Task: estimate the LAK on r2SCAN geometries result for an In atom (neighbours O at 2.08, 2.09, 2.10 and 2.18 Å; nearest metal Ga at 2.96 Å; 1.67 Å from the defect) with the most spin in its sphere at an O vacancy with one H 4.0 Å away (charge 0; as H on metal; the missing O was bonded to 2 In and 2 Ga; the metals nearest to the vacant site are In at 1.7 Å, Zn at 1.8 Å, Ga at 2.2 Å, Ga at 3.2 Å and Ga at 3.6 Å) in amorphous InGaZnO_x (In/Ga/Zn molar ratio 2/3/1) (remark: a learned potential made the glass; it may ionize in a larger cell; this form is never the stable one in HSE06).
Answer: l = 0 component of the spin population in the atom's PAW augmentation sphere 0.056 electrons, p-projected spin density integrated over the atomic PAW sphere 0.065 electrons and on-site d spin population (PAW sphere) 0.017 electrons

Q: What does LAK on r2SCAN geometries give for a Zn atom (neighbours O at 1.90, 2.00, 2.02 and 2.09 Å; nearest metal Zn at 2.80 Å; 4.15 Å from the defect) at an O vacancy holding two H (charge +1; as H2; the missing O was bonded to 2 Ga and 2 Zn; nearest metals Ga at 2.2 Å, Ga at 2.3 Å, Zn at 2.3 Å, Zn at 2.4 Å and Zn at 3.4 Å) in amorphous Ga-Zn oxide (Ga:Zn = 2:1) (remark: a learned potential made the glass; this form is never the stable one in HSE06)?
A: The l = 0 component of the spin population in the atom's PAW augmentation sphere is 0.002 electrons, the p-projected spin density integrated over the atomic PAW sphere is 0.001 electrons and the on-site d spin population (PAW sphere) is 0.001 electrons.

Q: What does HSE06 on r2SCAN geometries give for an H atom (neighbours Ga at 1.59 Å (which has 4 O), Ga at 1.74 Å (3 O); nearest O at 2.39 and 2.49 Å) at an O vacancy holding one H (charge 0; as H on metal; the missing O was bonded to 1 In and 2 Ga; nearest metals Ga at 1.7 Å, Ga at 1.7 Å, Zn at 2.9 Å, In at 3.4 Å and Zn at 3.5 Å) in amorphous InGaZnO4 (cooled at 270 K/ps) (remark: a learned potential made the glass; this form is never the stable one in HSE06)?
A: The l = 0 component of the spin population in the atom's PAW augmentation sphere is 0.001 electrons.

Task: estimate the HSE06 on r2SCAN geometries result for an In atom (neighbours O at 2.07, 2.08, 2.12, 2.14 and 2.18 Å; nearest metal Zn at 3.00 Å; 4.43 Å from the defect) at an O vacancy holding one H (charge 0; as H on metal; the missing O was bonded to 2 In and 1 Zn; nearest metals Zn at 1.9 Å, In at 2.1 Å, In at 2.9 Å, In at 3.2 Å and In at 3.4 Å) in In-Zn-O in the amorphous phase (In:Zn at. ratio 1:1) (remark: a learned potential made the glass; it may ionize in a larger cell; this form is never the stable one in HSE06).
Answer: l = 0 component of the spin population in the atom's PAW augmentation sphere 0.004 electrons, p-projected spin density integrated over the atomic PAW sphere 0.003 electrons and on-site d spin population (PAW sphere) 0.001 electrons

Q: What does DFT-r2SCAN give for a Ga atom (neighbours O at 1.83, 1.83, 1.86 and 1.86 Å; nearest metal Ga at 3.05 Å; 4.16 Å from the defect) at an O vacancy with one H 3.2 Å away (charge 0; as H on metal; the missing O was bonded to 2 Ga and 1 Zn; the metals nearest to the vacant site are Ga at 1.6 Å, Zn at 1.7 Å, Zn at 2.6 Å, Ga at 3.1 Å and Ga at 3.2 Å) in amorphous Ga-Zn oxide (Ga:Zn = 1:1) (remark: a learned potential made the glass; this form is never the stable one in HSE06)?
A: The l = 0 component of the spin population in the atom's PAW augmentation sphere is 0.002 electrons, the p-projected spin density integrated over the atomic PAW sphere is 0.002 electrons and the on-site d spin population (PAW sphere) is 0.001 electrons.

Q: What does HSE06 on r2SCAN geometries give for a Ga atom (neighbours O at 1.80, 1.83 and 1.84 Å; H at 1.74 Å; nearest metal Zn at 2.93 Å; 1.74 Å from the defect) at an O vacancy holding one H (charge 0; as H on metal; the missing O was bonded to 2 Ga and 2 Zn; nearest metals Zn at 2.0 Å, Zn at 2.1 Å, Ga at 2.1 Å, Ga at 2.3 Å and Zn at 3.1 Å) in amorphous InGaZnO_x (In/Ga/Zn molar ratio 1/3/6) (remark: a learned potential made the glass; this form is never the stable one in HSE06)?
A: The l = 0 component of the spin population in the atom's PAW augmentation sphere is 0.003 electrons, the p-projected spin density integrated over the atomic PAW sphere is 0.008 electrons and the on-site d spin population (PAW sphere) is 0.002 electrons.

Task: estimate the HSE06 on r2SCAN geometries result for an H atom (neighbours Zn at 1.60 Å (which has 3 O), Zn at 1.69 Å (4 O); nearest O at 2.27 and 2.57 Å) at an O vacancy with one H 2.4 Å away (charge 0; as H on metal; the missing O was bonded to 2 In and 2 Zn; the metals nearest to the vacant site are In at 1.8 Å, In at 2.0 Å, In at 2.5 Å, Zn at 2.5 Å and Zn at 2.8 Å) in amorphous InGaZnO_x (In/Ga/Zn molar ratio 5/1/6) (remark: a learned potential made the glass; it may ionize in a larger cell; this form is never the stable one in HSE06).
Answer: l = 0 component of the spin population in the atom's PAW augmentation sphere 0.015 electrons

Q: What does LAK on r2SCAN geometries give for an O atom (neighbours Ga at 1.88 Å (which has 5 O), Ga at 1.89 Å (3 O), Zn at 2.01 Å (4 O); 2.89 Å from the defect) at an O vacancy (charge +1; the missing O was bonded to 3 Ga; nearest metals Ga at 1.9 Å, Ga at 2.1 Å, Ga at 2.9 Å, Ga at 3.0 Å and Zn at 3.5 Å) in Ga-Zn-O in the amorphous phase (Ga:Zn at. ratio 5:1) (remark: a learned potential made the glass; this form is never the stable one in HSE06)?
A: The l = 0 component of the spin population in the atom's PAW augmentation sphere is 0.006 electrons and the p-projected spin density integrated over the atomic PAW sphere is 0.060 electrons.

Q: What does LAK on r2SCAN geometries give for an In atom (neighbours O at 2.07, 2.07, 2.11, 2.16 and 2.23 Å; nearest metal In at 3.21 Å; 4.39 Å from the defect) at an O vacancy with one H 2.4 Å away (charge 0; as H on metal; the missing O was bonded to 3 In and 1 Ga; the metals nearest to the vacant site are Ga at 1.6 Å, In at 2.3 Å, In at 2.5 Å, In at 3.6 Å and Ga at 3.8 Å) in amorphous InGaZnO_x (In/Ga/Zn molar ratio 3/1/1) (remark: a learned potential made the glass; it may ionize in a larger cell; this form is never the stable one in HSE06)?
A: The l = 0 component of the spin population in the atom's PAW augmentation sphere is 0.004 electrons, the p-projected spin density integrated over the atomic PAW sphere is 0.001 electrons and the on-site d spin population (PAW sphere) is 0.001 electrons.

Task: estimate the DFT-r2SCAN result for an In atom (neighbours O at 2.08, 2.09, 2.14 and 2.15 Å; nearest metal Ga at 3.04 Å; 1.94 Å from the defect) at an O vacancy with one H 3.3 Å away (charge 0; as H on metal; the missing O was bonded to 1 Ga and 3 Zn; the metals nearest to the vacant site are Ga at 1.7 Å, In at 1.9 Å, Zn at 2.2 Å, Ga at 3.3 Å and In at 3.8 Å) in amorphous InGaZnO_x (In/Ga/Zn molar ratio 3/2/1) (remark: a learned potential made the glass; this form is never the stable one in HSE06).
Answer: l = 0 component of the spin population in the atom's PAW augmentation sphere 0.051 electrons, p-projected spin density integrated over the atomic PAW sphere 0.051 electrons and on-site d spin population (PAW sphere) 0.013 electrons

Task: estimate the LAK on r2SCAN geometries result for an O atom (neighbours Ga at 1.86 Å (which has 4 O), Ga at 1.98 Å (5 O), Zn at 2.02 Å (3 O); 2.98 Å from the defect) at an O vacancy holding one H (charge 0; as H on metal; the missing O was bonded to 1 Ga and 3 Zn; nearest metals Ga at 2.0 Å, Zn at 2.0 Å, Zn at 2.3 Å, Zn at 2.4 Å and Ga at 3.6 Å) in amorphous Ga-Zn oxide (Ga:Zn = 1:2) (remark: a learned potential made the glass; this form is never the stable one in HSE06).
Answer: l = 0 component of the spin population in the atom's PAW augmentation sphere 0.006 electrons and p-projected spin density integrated over the atomic PAW sphere 0.052 electrons

Task: estimate the HSE06 on r2SCAN geometries result for an In atom (neighbours O at 2.07, 2.08, 2.11 and 2.12 Å; nearest metal Zn at 2.91 Å; 4.34 Å from the defect) at an O vacancy with one H 3.6 Å away (charge 0; as H on metal; the missing O was bonded to 1 In, 1 Ga and 2 Zn; the metals nearest to the vacant site are In at 2.0 Å, In at 2.0 Å, Zn at 2.1 Å, Ga at 2.6 Å and Zn at 3.3 Å) in amorphous InGaZnO_x (In/Ga/Zn molar ratio 1/1/2) (remark: a learned potential made the glass; it may ionize in a larger cell; this form is never the stable one in HSE06).
Answer: l = 0 component of the spin population in the atom's PAW augmentation sphere 0.005 electrons, p-projected spin density integrated over the atomic PAW sphere 0.001 electrons and on-site d spin population (PAW sphere) 0.000 electrons

Q: What does LAK on r2SCAN geometries give for an In atom (neighbours O at 2.12, 2.12, 2.15 and 2.29 Å; H at 2.05 Å; nearest metal Zn at 3.21 Å; 2.05 Å from the defect) at an O vacancy with one H 2.2 Å away (charge 0; as H on metal; the missing O was bonded to 2 In and 1 Ga; the metals nearest to the vacant site are Ga at 1.7 Å, In at 2.0 Å, In at 2.4 Å, Ga at 3.4 Å and Zn at 3.5 Å) in amorphous InGaZnO_x (In/Ga/Zn molar ratio 3/1/2) (remark: a learned potential made the glass; this form is never the stable one in HSE06)?
A: The l = 0 component of the spin population in the atom's PAW augmentation sphere is 0.006 electrons, the p-projected spin density integrated over the atomic PAW sphere is 0.013 electrons and the on-site d spin population (PAW sphere) is 0.007 electrons.

Task: estimate the HSE06 on r2SCAN geometries result for an O atom (neighbours Ga at 1.92 Å (which has 4 O), In at 2.14 Å (4 O), In at 2.17 Å (6 O); 1.97 Å from the defect) at an O vacancy with one H 3.7 Å away (charge 0; as H on metal; the missing O was bonded to 1 In and 2 Ga; the metals nearest to the vacant site are In at 1.7 Å, Ga at 1.8 Å, In at 2.7 Å, Ga at 2.8 Å and Ga at 3.2 Å) in amorphous InGaZnO_x (In/Ga/Zn molar ratio 1/2/1) (remark: a learned potential made the glass; it may ionize in a larger cell; this form is never the stable one in HSE06).
Answer: l = 0 component of the spin population in the atom's PAW augmentation sphere 0.009 electrons and p-projected spin density integrated over the atomic PAW sphere 0.081 electrons

Task: estimate the HSE06 on r2SCAN geometries result for an O atom (neighbours Ga at 1.83 Å (which has 4 O), In at 2.10 Å (2 O), In at 2.12 Å (6 O); 3.21 Å from the defect) at an O vacancy holding one H (charge 0; as H on metal; the missing O was bonded to 1 In, 1 Ga and 1 Zn; nearest metals Ga at 1.7 Å, Zn at 1.9 Å, In at 2.5 Å, In at 3.7 Å and In at 3.9 Å) in amorphous InGaZnO_x (In/Ga/Zn molar ratio 2/1/1) (remark: a learned potential made the glass; it may ionize in a larger cell; this form is never the stable one in HSE06).
Answer: l = 0 component of the spin population in the atom's PAW augmentation sphere 0.006 electrons and p-projected spin density integrated over the atomic PAW sphere 0.040 electrons

Q: What does LAK on r2SCAN geometries give for a Ga atom (neighbours O at 1.86, 1.99, 2.02 and 2.03 Å; nearest metal Ga at 2.92 Å; 1.67 Å from the defect) with the most spin in its sphere at an O vacancy holding one H (charge 0; as H on metal; the missing O was bonded to 3 Ga; nearest metals Ga at 1.5 Å, Ga at 1.7 Å, Ga at 2.7 Å, Ga at 2.8 Å and Ga at 3.4 Å) in amorphous Ga2O3 (remark: a learned potential made the glass; this form is never the stable one in HSE06)?
A: The l = 0 component of the spin population in the atom's PAW augmentation sphere is 0.129 electrons, the p-projected spin density integrated over the atomic PAW sphere is 0.106 electrons and the on-site d spin population (PAW sphere) is 0.008 electrons.

Task: estimate the LAK on r2SCAN geometries result for a Zn atom (neighbours O at 1.95, 1.96 and 1.99 Å; nearest metal Zn at 2.86 Å; 1.96 Å from the defect) at an O vacancy with one H 2.1 Å away (charge 0; as H on metal; the missing O was bonded to 4 Zn; the metals nearest to the vacant site are Zn at 1.9 Å, Zn at 2.0 Å, Zn at 2.1 Å, Zn at 2.4 Å and Zn at 2.7 Å) in amorphous In-Zn oxide (In:Zn = 1:5) (remark: a learned potential made the glass; it may ionize in a larger cell; this form is never the stable one in HSE06).
Answer: l = 0 component of the spin population in the atom's PAW augmentation sphere 0.036 electrons, p-projected spin density integrated over the atomic PAW sphere 0.035 electrons and on-site d spin population (PAW sphere) 0.006 electrons

Q: What does DFT-r2SCAN give for an O atom (neighbours Ga at 1.82 Å (which has 4 O), Ga at 1.87 Å (4 O), In at 2.14 Å (5 O); 2.8 Å from the defect) at an O vacancy (charge +1; the missing O was bonded to 1 In and 2 Ga; nearest metals Ga at 1.6 Å, In at 2.1 Å, Ga at 2.8 Å, In at 3.4 Å and Ga at 3.5 Å) in In-Ga-O in the amorphous phase (In:Ga at. ratio 1:1) (remark: a learned potential made the glass)?
A: The l = 0 component of the spin population in the atom's PAW augmentation sphere is 0.005 electrons and the p-projected spin density integrated over the atomic PAW sphere is 0.034 electrons.

Q: What does LAK on r2SCAN geometries give for an O atom (neighbours Ga at 1.90 Å (which has 4 O), In at 2.13 Å (5 O), In at 2.29 Å (6 O); 2.23 Å from the defect) at an O vacancy (charge +1; the missing O was bonded to 2 In and 1 Ga; nearest metals In at 2.0 Å, Ga at 2.0 Å, In at 2.0 Å, In at 3.5 Å and In at 3.9 Å) in In-Ga-O in the amorphous phase (In:Ga at. ratio 2:1) (remark: a learned potential made the glass; the structure isn't a minimum in HSE06; it may ionize in a larger cell; this form is never the stable one in HSE06)?
A: The l = 0 component of the spin population in the atom's PAW augmentation sphere is 0.005 electrons and the p-projected spin density integrated over the atomic PAW sphere is 0.049 electrons.

Task: estimate the DFT-r2SCAN result for an H atom (neighbours Zn at 1.62 Å (which has 3 O), In at 1.97 Å (6 O); nearest O at 2.52 and 2.67 Å) at an O vacancy holding one H (charge 0; as H on metal; the missing O was bonded to 2 In and 2 Zn; nearest metals In at 2.0 Å, Zn at 2.1 Å, Zn at 2.3 Å, In at 2.6 Å and Zn at 2.7 Å) in In-Zn-O in the amorphous phase (In:Zn at. ratio 1:3) (remark: a learned potential made the glass; it may ionize in a larger cell; this form is never the stable one in HSE06).
Answer: l = 0 component of the spin population in the atom's PAW augmentation sphere 0.004 electrons

Q: What does DFT-r2SCAN give for a Zn atom (neighbours O at 1.92, 1.95 and 2.03 Å; nearest metal Ga at 2.56 Å; 2.07 Å from the defect) at an O vacancy with one H 3.7 Å away (charge 0; as H on metal; the missing O was bonded to 3 Ga; the metals nearest to the vacant site are Ga at 1.5 Å, Zn at 2.1 Å, Ga at 2.6 Å, Ga at 3.1 Å and In at 4.0 Å) in amorphous InGaZnO_x (In/Ga/Zn molar ratio 1/4/1) (remark: a learned potential made the glass; this form is never the stable one in HSE06)?
A: The l = 0 component of the spin population in the atom's PAW augmentation sphere is 0.056 electrons, the p-projected spin density integrated over the atomic PAW sphere is 0.066 electrons and the on-site d spin population (PAW sphere) is 0.019 electrons.

Q: What does HSE06 on r2SCAN geometries give for a Zn atom (neighbours O at 1.92, 1.98 and 1.99 Å; H at 1.63 Å; nearest metal Zn at 2.71 Å; 1.63 Å from the defect) at an O vacancy holding one H (charge 0; as H on metal; the missing O was bonded to 1 In and 3 Zn; nearest metals Zn at 2.0 Å, Zn at 2.3 Å, Zn at 2.3 Å, In at 2.4 Å and Zn at 2.7 Å) in amorphous In-Zn oxide (In:Zn = 1:2) (remark: a learned potential made the glass; it may ionize in a larger cell; this form is never the stable one in HSE06)?
A: The l = 0 component of the spin population in the atom's PAW augmentation sphere is 0.003 electrons, the p-projected spin density integrated over the atomic PAW sphere is 0.005 electrons and the on-site d spin population (PAW sphere) is 0.001 electrons.

Q: What does LAK on r2SCAN geometries give for a Zn atom (neighbours O at 1.91, 1.97, 1.99 and 2.00 Å; nearest metal Ga at 2.97 Å; 3.87 Å from the defect) at an O vacancy holding one H (charge 0; as H on metal; the missing O was bonded to 1 In, 1 Ga and 1 Zn; nearest metals Ga at 2.1 Å, Zn at 2.2 Å, In at 2.5 Å, Zn at 3.0 Å and Zn at 3.5 Å) in amorphous InGaZnO_x (In/Ga/Zn molar ratio 4/2/3) (remark: a learned potential made the glass; it may ionize in a larger cell; this form is never the stable one in HSE06)?
A: The l = 0 component of the spin population in the atom's PAW augmentation sphere is 0.003 electrons, the p-projected spin density integrated over the atomic PAW sphere is 0.004 electrons and the on-site d spin population (PAW sphere) is 0.002 electrons.

Task: estimate the HSE06 on r2SCAN geometries result for an O atom (neighbours Ga at 1.84 Å (which has 3 O), Ga at 1.86 Å (4 O), Zn at 2.02 Å (4 O); 2.68 Å from the defect) at an O vacancy holding one H (charge 0; as H on metal; the missing O was bonded to 2 Ga and 2 Zn; nearest metals Ga at 1.8 Å, Zn at 1.8 Å, Zn at 2.5 Å, Ga at 2.6 Å and Zn at 3.3 Å) in amorphous InGaZnO_x (In/Ga/Zn molar ratio 1/1/4) (remark: a learned potential made the glass; it may ionize in a larger cell; this form is never the stable one in HSE06).
Answer: l = 0 component of the spin population in the atom's PAW augmentation sphere 0.007 electrons and p-projected spin density integrated over the atomic PAW sphere 0.060 electrons

Q: What does LAK on r2SCAN geometries give for a Ga atom (neighbours O at 1.87, 1.87 and 1.89 Å; nearest metal In at 2.95 Å; 1.66 Å from the defect) with the most spin in its sphere at an O vacancy holding one H (charge 0; as H on metal; the missing O was bonded to 1 In and 2 Ga; nearest metals Ga at 1.7 Å, In at 1.9 Å, Ga at 2.3 Å, Ga at 3.3 Å and In at 3.4 Å) in In-Ga-O in the amorphous phase (In:Ga at. ratio 1:5) (remark: a learned potential made the glass; this form is never the stable one in HSE06)?
A: The l = 0 component of the spin population in the atom's PAW augmentation sphere is 0.157 electrons, the p-projected spin density integrated over the atomic PAW sphere is 0.114 electrons and the on-site d spin population (PAW sphere) is 0.006 electrons.

Task: estimate the LAK on r2SCAN geometries result for an O atom (neighbours Zn at 2.09 Å (which has 5 O), Zn at 2.14 Å (5 O), In at 2.22 Å (6 O), In at 2.25 Å (5 O); 2.76 Å from the defect) at an O vacancy with one H 3.6 Å away (charge 0; as H on metal; the missing O was bonded to 3 In; the metals nearest to the vacant site are In at 2.0 Å, In at 2.0 Å, In at 2.7 Å, In at 3.4 Å and In at 3.5 Å) in In-Zn-O in the amorphous phase (In:Zn at. ratio 2:1) (remark: a learned potential made the glass; it may ionize in a larger cell; this form is never the stable one in HSE06).
Answer: l = 0 component of the spin population in the atom's PAW augmentation sphere 0.005 electrons and p-projected spin density integrated over the atomic PAW sphere 0.053 electrons

Q: What does LAK on r2SCAN geometries give for an In atom (neighbours O at 2.04, 2.09, 2.12, 2.16 and 2.37 Å; nearest metal In at 2.98 Å; 2.83 Å from the defect) at an O vacancy holding one H (charge 0; as H on metal; the missing O was bonded to 3 In; nearest metals In at 1.9 Å, In at 2.3 Å, In at 2.8 Å, In at 3.1 Å and Ga at 3.1 Å) in amorphous InGaZnO_x (In/Ga/Zn molar ratio 4/1/1) (remark: a learned potential made the glass; the structure isn't a minimum in HSE06; this form is never the stable one in HSE06)?
A: The l = 0 component of the spin population in the atom's PAW augmentation sphere is 0.004 electrons, the p-projected spin density integrated over the atomic PAW sphere is 0.003 electrons and the on-site d spin population (PAW sphere) is 0.001 electrons.

Task: estimate the HSE06 on r2SCAN geometries result for a Zn atom (neighbours O at 1.92, 1.96 and 2.08 Å; nearest metal Zn at 2.64 Å; 1.59 Å from the defect) with the most spin in its sphere at an O vacancy with one H 3.5 Å away (charge 0; as H on metal; the missing O was bonded to 1 Ga and 3 Zn; the metals nearest to the vacant site are Zn at 1.6 Å, Zn at 2.0 Å, Zn at 2.0 Å, Zn at 2.2 Å and Zn at 3.2 Å) in amorphous In-Ga-Zn oxide (In:Ga:Zn = 2:1:3) (remark: a learned potential made the glass; this form is never the stable one in HSE06).
Answer: l = 0 component of the spin population in the atom's PAW augmentation sphere 0.073 electrons, p-projected spin density integrated over the atomic PAW sphere 0.063 electrons and on-site d spin population (PAW sphere) -0.002 electrons